compound & space group & system & method & remark & result \\
\hline
WMoO6 & Pm & sheet, 2 layers & HSEsol & doubtful & ionization energy 8.74 eV \\
Y6Al2N(111) surface & Fm-3m & 11.0 Å film & DFT-PBEsol & - & calculated band gap 0.00 eV \\